First-principles data

Y$_2$SiSe (P4/mmm, no. 123)
functional: HSE06 hybrid DFT
D(E) averaged from about 0.2 eV below to about 0.2 eV above E$_F$: 0.153 states/eV per atom
average Fermi velocity: 6.482 10⁵ m/s
Hill-averaged shear modulus G$_H$: 47.87 GPa
VRH Young's modulus: 118.7 GPa
single-crystal elastic constant C11: 124.5 GPa
single-crystal elastic constant C12: 73.66 GPa

Al$_2$Ga$_3$N$_4$Sb (Cm, no. 8)
functional: HSE06 hybrid DFT
D(E) averaged from about 0.2 eV below to about 0.2 eV above E$_F$: 0.105 states/eV per atom

NiNbAl2 (P4/mmm)
functional: OFR2
D(E) averaged from about 0.2 eV below to about 0.2 eV above E$_F$: 0.561 states/eV per atom
average Fermi velocity: 4.023 10⁵ m/s

rutile iridium oxide, +1.12% shear, axes [100] and [001]
functional: DFT (PBEsol)
D(E) averaged from about 0.2 eV below to about 0.2 eV above E$_F$: 0.475 states/eV per atom
energy difference ΔE with respect to the unstrained lattice: 0.461 meV/atom
σ$_{shear}$: 1.255 GPa

Zn$_2$PdZr$_3$ (P4mm, no. 99)
functional: r²SCAN+D3(BJ)-ATM+SOC
D(E) averaged from about 0.2 eV below to about 0.2 eV above E$_F$: 0.673 states/eV per atom

Sn$_4$Co$_2$Mn (R$\bar{3}$m, no. 166)
functional: r2SCAN meta-GGA
D(E) averaged from about 0.2 eV below to about 0.2 eV above E$_F$: 0.365 states/eV per atom

ordered Mo$_{0.5}$W$_{0.5}$Ge$_2$ (Cmmm, no. 65), at 9 gigapascals
functional: r2SCAN meta-GGA
D(E) averaged from about 0.2 eV below to about 0.2 eV above E$_F$: 0.156 states/eV per atom

D03 triiron aluminide, ε$_{biax}$ = +2.4% in the (111) plane
functional: DFT-LDA
D(E) averaged from about 0.2 eV below to about 0.2 eV above E$_F$: 1.044 states/eV per atom
average Fermi velocity: 2.297 10⁵ m/s
spin polarisation in the vicinity of the Fermi level: -53.75 %
largest local spin magnetic moment μ$_{spin}$: 2.453 μ_B
observed: unstrained Fe3Al (Fm-3m): ordered moment 2.2 μB (for Fe, Fe site with eight Fe neighbours)

B20 AlPt (P2$_1$3, no. 198), +2.4% strain applied along the [111] axis
functional: HSE06 hybrid DFT
D(E) averaged from about 0.2 eV below to about 0.2 eV above E$_F$: 0.157 states/eV per atom
energy difference ΔE with respect to the unstrained lattice: 5.497 meV/atom
uniaxial normal stress (compression negative): 5.093 GPa

ordered Ba$_{0.5}$Sr$_{0.5}$FeC$_3$ (Fm$\bar{3}$m, no. 225)
functional: WC
D(E) averaged from about 0.2 eV below to about 0.2 eV above E$_F$: 0.860 states/eV per atom
spin polarisation in the vicinity of the Fermi level: 32.98 %
largest local spin magnetic moment μ$_{spin}$: 0.931 μ_B

Hf2ZnN (R-3m), +2.4% biaxial strain in the (0001) plane, other dimensions held
functional: DFT (PBEsol)
D(E) averaged from about 0.2 eV below to about 0.2 eV above E$_F$: 0.399 states/eV per atom
energy difference ΔE with respect to the unstrained lattice: 19.02 meV/atom
mean in-plane stress (negative in compression): 8.038 GPa

HfZrCO (R3m)
functional: GAM
D(E) averaged from about 0.2 eV below to about 0.2 eV above E$_F$: 0.091 states/eV per atom

WZrS$_2$Te$_2$ (P3m1, no. 156), at 4 gigapascals
functional: HSE06 hybrid DFT
D(E) averaged from about 0.2 eV below to about 0.2 eV above E$_F$: 0.235 states/eV per atom

FeCaSrBaS$_6$ (F$\bar{4}$3m, no. 216)
functional: mBEEF
D(E) averaged from about 0.2 eV below to about 0.2 eV above E$_F$: 0.526 states/eV per atom
spin polarisation in the vicinity of the Fermi level: -46.51 %
largest local spin magnetic moment μ$_{spin}$: 2.479 μ_B

RuTa$_5$ (C2/m, no. 12)
functional: DFT-LDA
D(E) averaged from about 0.2 eV below to about 0.2 eV above E$_F$: 0.698 states/eV per atom

vanadium diantimonide (I4/mcm, no. 140), using the FeSb$_2$ cell parameters
functional: r2SCAN meta-GGA
D(E) averaged from about 0.2 eV below to about 0.2 eV above E$_F$: 0.731 states/eV per atom

lutetium monosilicide (Cmcm, no. 63), using the ScSi cell parameters
functional: DFT (PBEsol)
D(E) averaged from about 0.2 eV below to about 0.2 eV above E$_F$: 0.442 states/eV per atom
average Fermi velocity: 5.054 10⁵ m/s
ħω_p (directional average): 4.348 eV
ρ$_{0λ}$ averaged over transport directions: 14.51 10⁻¹⁶ Ω m²

Co$_2$W (Fd$\bar{3}$m, no. 227), using the TaCo$_2$ cell parameters
functional: PBEsol+SOC
D(E) averaged from about 0.2 eV below to about 0.2 eV above E$_F$: 1.734 states/eV per atom
largest local spin magnetic moment μ$_{spin}$: 0.784 μ_B
largest orbital moment magnitude on any atom: 0.072 μ_B

Cu2Ni (Cmcm), on the lattice of Cu2Al
functional: DFT (PBEsol)
D(E) averaged from about 0.2 eV below to about 0.2 eV above E$_F$: 0.586 states/eV per atom
ħω_p (directional average): 4.646 eV
ρ$_{0λ}$ averaged over transport directions: 11.39 10⁻¹⁶ Ω m²

AgV (P4/nmm, no. 129), using the TiAg cell parameters
functional: HSE06 hybrid DFT
D(E) averaged from about 0.2 eV below to about 0.2 eV above E$_F$: 0.440 states/eV per atom
spin polarisation in the vicinity of the Fermi level: 52.33 %
largest local spin magnetic moment μ$_{spin}$: 1.121 μ_B

Ni$_3$S (Cmcm, no. 63)
functional: MN12-SX
D(E) averaged from about 0.2 eV below to about 0.2 eV above E$_F$: 0.287 states/eV per atom

V3Ag4 (P6/mmm), on the lattice of V3Pd4
functional: HSE06 hybrid DFT
D(E) averaged from about 0.2 eV below to about 0.2 eV above E$_F$: 0.512 states/eV per atom

CoWZrSi$_2$ (I$\bar{4}$m2, no. 119), ε$_{biax}$ = +3% in the (110) plane
functional: BEEF-vdW
D(E) averaged from about 0.2 eV below to about 0.2 eV above E$_F$: 0.905 states/eV per atom
spin polarisation in the vicinity of the Fermi level: -25.77 %
largest local spin magnetic moment μ$_{spin}$: 1.131 μ_B
energy difference ΔE with respect to the unstrained lattice: 27.88 meV/atom
mean in-plane stress (negative in compression): 9.355 GPa

δ-tungsten mononitride (P$\bar{6}$m2, no. 187)
functional: HSE06 hybrid DFT
D(E) averaged from about 0.2 eV below to about 0.2 eV above E$_F$: 0.416 states/eV per atom
average Fermi velocity: 8.677 10⁵ m/s

AlZn$_2$MgCa (I$\bar{4}$m2, no. 119), ε$_{biax}$ = -0.75% in the (001) plane
functional: DFT-LDA
D(E) averaged from about 0.2 eV below to about 0.2 eV above E$_F$: 0.504 states/eV per atom

SnSiGe2 (R3m), at 0.5 GPa
functional: rSCAN
D(E) averaged from about 0.2 eV below to about 0.2 eV above E$_F$: 0.022 states/eV per atom

cubic lanthanum dihydride, ε$_{biax}$ = +2% in the (110) plane
functional: HSE06 hybrid DFT
D(E) averaged from about 0.2 eV below to about 0.2 eV above E$_F$: 0.252 states/eV per atom
average Fermi velocity: 6.445 10⁵ m/s
energy difference ΔE with respect to the unstrained lattice: 5.187 meV/atom
mean in-plane stress (negative in compression): 2.716 GPa

CuIrWV (Pmmm, no. 47)
functional: WC
D(E) averaged from about 0.2 eV below to about 0.2 eV above E$_F$: 0.631 states/eV per atom
average Fermi velocity: 4.311 10⁵ m/s

TiV2Mo (Fm-3m), on the lattice of TiNb2Mo
functional: LDA+SOC
D(E) averaged from about 0.2 eV below to about 0.2 eV above E$_F$: 2.133 states/eV per atom
largest local spin magnetic moment μ$_{spin}$: 0.001 μ_B

YScTa (I4mm)
functional: MS-PBEl
D(E) averaged from about 0.2 eV below to about 0.2 eV above E$_F$: 1.121 states/eV per atom
average Fermi velocity: 2.747 10⁵ m/s

CuNiRhTa (I$\bar{4}$m2, no. 119)
functional: DFT (PBEsol)
D(E) averaged from about 0.2 eV below to about 0.2 eV above E$_F$: 0.453 states/eV per atom
average Fermi velocity: 4.683 10⁵ m/s
Hill-averaged shear modulus G$_H$: 90.93 GPa
VRH Young's modulus: 242.5 GPa
single-crystal elastic constant C11: 299.9 GPa
single-crystal elastic constant C12: 206.7 GPa

Zn$_2$MgBa (Fm$\bar{3}$m, no. 225)
functional: HSE12s
D(E) averaged from about 0.2 eV below to about 0.2 eV above E$_F$: 0.671 states/eV per atom
average Fermi velocity: 4.178 10⁵ m/s